Computed values

Calculations on a Ga dangling bond back-bonded to three N atoms near the interface of SiO<sub>2</sub> on the polar faces of GaN (0.7 Å into the GaN from interface 1, the Ga face, (0001), of GaN against SiO2, total charge 0, reaction: among the atoms of Ga-F + H2O, a step that breaks Ga-F, Ga-O and Ga-O and forms Ga-O, Ga-O and Ga-F) with r2SCAN+rVV10 (remark: one path at one site in one model; a more direct path may be much lower; not checked against measurements) yield an energy of the transition state relative to the neutral passivated site alone and H2O in the gas of -0.22 eV.
Calculations on an As dangling bond with one As, one Ga and one In back-bond near the Al<sub>2</sub>O<sub>3</sub>/As-terminated In<sub>0.5</sub>Ga<sub>0.5</sub>As(001) interface (1.4 Å into the In0.5Ga0.5As from interface 2, the lower As-terminated (001) face of In0.5Ga0.5As against Al2O3, total charge 0, reaction: among the atoms of As-Cl + H2O, a step that breaks As-Cl, Al-O, Al-O and O-H and forms As-O, O-H, O-Al, Al-Cl and Al-O) with RPBE (remark: one path at one site in one model; a more direct path may be much lower; an end point may not be fully relaxed; more than one step, with one saddle converged; not checked against measurements) yield an energy of the transition state relative to the neutral passivated site alone and H2O in the gas of 1.93 eV.
With HISS, we obtain for a Si dangling bond (backed by three Si, a centre of the Pb family) near the interface of SiO<sub>2</sub> layer on Si(001) (0.9 Å into the Si from interface 1, total charge 0, reaction: Si-H + H2O → Si-OH + H2) (remark: one path at one site in one model; not checked against measurements) an energy of the transition state relative to the neutral passivated site alone and H2O in the gas of 1.85 eV and an energy of the final state relative to the neutral passivated site alone and H2O in the gas of -0.28 eV.